Calculations on a free-standing (-111) slab of monoclinic (P21/c) HfO<sub>2</sub> with 6 cation layers (bare, doped with 1 Y for Hf and 1 interstitial H per 44 Å² cell, dopants in the second cation layer) with r²SCAN on r²SCAN+rVV10 geometries (remark: the same calculation in r2SCAN+rVV10 missed its lab check) yield a segregation energy ΔE<sub>seg</sub> (zero for Y at the film centre, negative = more stable) of 0.030 eV per Y.
Calculations on an isolated slab of 7 cation layers cleaved from bulk α-Al<sub>2</sub>O<sub>3</sub> (corundum, R-3c) along the (0001) plane (indexed on a 4.8 × 4.8 × 13.0 Å cell, 2×2 cell, bare, doped with 1 Y for Al per 78 Å² cell, dopants in the second cation layer) with PBEsol on r²SCAN+rVV10 geometries (remark: the same calculation in r2SCAN+rVV10 missed its lab check) yield a segregation energy ΔE<sub>seg</sub> (zero for Y at the film centre, negative = more stable) of -0.069 eV per Y.